Task: estimate the GGA-PBEsol result for Tl2PdHgBr6 [C2/m, no. 12].
Answer: bulk modulus B0 15 GPa